crystal  space group  method  average distance from the Gd site to the atoms in its nearest-neighbour shell [Å]
monoclinic Gd<sub>2</sub>O<sub>3</sub>  C2/m, #12  PBE  2.348